Q: What does r2SCAN+rVV10 give for the reaction Hf-N + HCl → Hf-Cl + H-N of one molecule with one Hf-N bond in amorphous Hf2Si2O5N2 (at one 2.12 Å bond picked for a low transition state, with the attacked Hf bonded to 3 O and 2 N, and the leaving N to 1 Si and 2 Hf at angles of 99° and 135° to the bond) (remark: a learned potential made the glass)?
A: The zero-point energy correction to the pre-reaction complex energy (relative to the free gas and the empty glass) is 0.07 eV.

Task: estimate the r2SCAN+rVV10 result for the reaction Si-CH3 + CH3OH → Si-OCH3 + CH4 of one molecule with one Si-CH3 bond in OSG (SiCOH) with one methyl group per three Si atoms (modeled as Si30C10O55H30) (for one representative 1.84 Å Si–C bond, attacked Si coordinated by 3 O and 1 C, leaving C by 3 H and 1 Si, at 109°, 111° and 112° to the breaking bond) (remark: the glass is a bond-switching model).
Answer: zero-point energy correction to the pre-reaction complex energy (relative to the free gas and the empty glass) 0.07 eV, transition-state ΔZPE with respect to the free molecule and the bare glass -0.06 eV and vibrational zero-point term in the reaction energy (starting from the free molecule and the gas-free glass, ending with the by-product as free gas) -0.01 eV

Q: What does r2SCAN+rVV10 give for the reaction Si-H + H2 → Si-H + H2 of one molecule with one Si-H bond in hydrogenated a-SiCN containing 21 atom % H (Si46N32C26H28 supercell) (at one Si–H bond of length 1.47 Å chosen for a low saddle-point energy, with nearest neighbours 1 H, 2 N and 1 C for the attacked atom and 1 Si for the leaving atom) (remark: the glass is a bond-switching model; this glass's gap and easiest reactions may be those of defects)?
A: The zero-point energy correction to the pre-reaction complex energy (relative to the free gas and the empty glass) is 0.19 eV.

Task: estimate the r2SCAN+rVV10 result for the reaction Si-CH3 + H2S → Si-SH + CH4 of one molecule with one Si-CH3 bond in porous OSG low-k dielectric (SiCOH) with Si:CH3 = 3:2 (represented by Si27C18O45H54) (one bond chosen for product stability, 1.84 Å long, coordination 3 O + 1 C at the attacked Si and 3 H + 1 Si at the leaving C, angles to the bond at that C 109°, 111°, 113°) (remark: the glass is a bond-switching model).
Answer: zero-point energy correction to the pre-reaction complex energy (relative to the free gas and the empty glass) 0.05 eV, transition-state ΔZPE with respect to the free molecule and the bare glass 0.00 eV and vibrational zero-point term in the reaction energy (starting from the free molecule and the gas-free glass, ending with the by-product as free gas) 0.07 eV